First-principles data

When body-centered tetragonal In (110) on top of cubic BaS (100) is calculated with r2SCAN+rVV10, the closest atomic contact across the interface is 2.66 angstrom and the dipole potential step across the interface is 1.38 eV.
When cubic YSb (100) on top of cubic SiGe (110) is calculated with r2SCAN+rVV10, the closest atomic contact across the interface is 2.67 angstrom and the dipole potential step across the interface is -0.858 eV.
When perovskite Ti₃AlN (100) on top of cubic BaSnO₃ (100) is calculated with r2SCAN+rVV10, the closest atomic contact across the interface is 2.10 angstrom and the dipole potential step across the interface is 0.219 eV.
When cubic Si (111) on top of cubic BeS (110) is calculated with r2SCAN+rVV10, the closest atomic contact across the interface is 2.23 angstrom.